One N2 molecule in amorphous Sc2O3 (at one cell's lowest site, centred 2.19 Å from the nearest atom of the undisturbed glass, closest contact N to O 2.36 Å, at rest) was studied in r2SCAN+rVV10 (remark: a learned potential made the glass; bonds of the glass change; for the intact gas, which may also react with the glass), where its molecular Bader charge equals -0.19 e, its bond distance within the molecule equals 1.119 angstrom, its max. atomic displ. (host atoms) equals 1.05 angstrom, its ΔE_strain of the amorphous host equals 0.46 eV and its residual strain energy E_strain after removing the gas equals 0.08 eV.